Calculated properties

[DFT (r2SCAN)] Cs2Cu2SSe (space group Amm2), (010) surface, 10.7 Å film: VBM depth below vacuum = 2.09 eV